Nb(110) + 7.3 F nm⁻² (terrace), etch step *NbF2 + *F → NbF3(g) (the Nb is an adatom, and takes F from the terrace), 1.23 nm² surface cell / r²SCAN+rVV10 (remark: not checked against measurements) / activation barrier: 0.76 eV / reverse activation barrier relative to the adsorbed products: 0.04 eV
a-Al2O3 with a surface OH coverage of 7.2 per nm², reaction WOCl4 → WOCl3* + Cl* (with one of the surface's O pulled off it and onto the W in the product's settled form), 1.11 nm² supercell / HSE06-D3(BJ)//r²SCAN+rVV10 (remark: r2SCAN+rVV10 missed its lab check on barriers; a higher saddle may lie on the way; includes a surface proton's move; one patch of a glass that a learned potential made; other bonds change too; the slab has a lower form) / E_TS − E_IS, with the adsorbed state as initial state (IS): 0.60 eV